DFT results

| Formula | Case | Theory | Work function [eV] |
|---|---|---|---|
| NiTi2 | slab cut parallel to the (111) plane, about 10 Å thick, with W for the outermost Ti | PBE | 4.67 |